[r²SCAN] BeCu2BrCl3 in Cm, No. 8, under biaxial strain of -1.6% in the (010) plane: E(ε) − E(0) = 1.735 meV/atom, ⟨σ_∥⟩ (tension positive) = -0.833 GPa
[GGA-PBEsol] cadmium metaborate in Cccm, No. 66, +1.6% strain applied along the [100] axis: E(ε) − E(0) = 3.309 meV/atom, σ_uniaxial (tensile > 0) = 7.091 GPa
[MACE-MPA-0 (machine-learned potential)] AcCuOTe in P4/nmm, No. 129, under biaxial strain of +1% in the (001) plane: E(ε) − E(0) = 1.661 meV/atom, ⟨σ_∥⟩ (tension positive) = 1.210 GPa
[GGA-PBEsol] InGaN2 in P-4m2, +1% biaxial strain in the (100) plane: E(ε) − E(0) = 2.526 meV/atom, ⟨σ_∥⟩ (tension positive) = 3.094 GPa
[GGA-PBEsol] GaAl2PAs2 in I-4m2, No. 119, +2% strain applied along the [001] axis: E(ε) − E(0) = 2.098 meV/atom, σ_uniaxial (tensile > 0) = 1.586 GPa
[GGA-PBEsol] Zn2SSe in P3m1, No. 156, +2.25% strain applied along the [0001] axis: E(ε) − E(0) = 3.306 meV/atom, σ_uniaxial (tensile > 0) = 2.596 GPa
[vdW-DF] LaAuSn in P63mc, No. 186, under biaxial strain of -1% in the (0001) plane: E(ε) − E(0) = 2.353 meV/atom, ⟨σ_∥⟩ (tension positive) = -1.168 GPa
[r²SCAN+SOC] BAl4As4Sb in I-4m2, No. 119, +3% shear, axes [100] and [001]: E(ε) − E(0) = 3.406 meV/atom, τ_shear = 1.637 GPa
[PET-OMat-S (machine-learned potential)] LuCoC2 in Amm2, No. 38, +0.75% shear, axes [001] and [010]: E(ε) − E(0) = 0.290 meV/atom, τ_shear = 1.087 GPa
[PET-MAD-S 1.6 (machine-learned potential)] Fr2BaSrF6 in Fm-3m, No. 225, under biaxial strain of -2% in the (111) plane: E(ε) − E(0) = 0.943 meV/atom, ⟨σ_∥⟩ (tension positive) = -0.512 GPa
[optB88-vdW] CdLa3O in Pm-3m, No. 221, +2% strain applied along the [110] axis: E(ε) − E(0) = 2.675 meV/atom, σ_uniaxial (tensile > 0) = 1.681 GPa
[r²SCAN+SOC] Ag2TlBiCl6 in R3, No. 146, +3% biaxial strain parallel to (0001), zero out-of-plane strain: E(ε) − E(0) = 8.810 meV/atom, ⟨σ_∥⟩ (tension positive) = 1.521 GPa
[r²SCAN] scandium aluminate in P21/m, No. 11, under biaxial strain of -3% in the (100) plane: E(ε) − E(0) = 17.72 meV/atom, ⟨σ_∥⟩ (tension positive) = -8.136 GPa
[LDA] SnGe3Si6 in R3m, -1.2% biaxial strain in the (0001) plane: E(ε) − E(0) = 3.281 meV/atom, ⟨σ_∥⟩ (tension positive) = -2.053 GPa
[r²SCAN] Li2O in Fm-3m, +2.4% biaxial strain in the (110) plane, other dimensions held: E(ε) − E(0) = 5.996 meV/atom, ⟨σ_∥⟩ (tension positive) = 4.754 GPa
[MACE-MPA-0 (machine-learned potential)] WMoSiGe3 in Cm, No. 8, +1% strain along the [100] axis, no transverse cell relaxation: E(ε) − E(0) = 1.634 meV/atom, σ_uniaxial (tensile > 0) = 3.428 GPa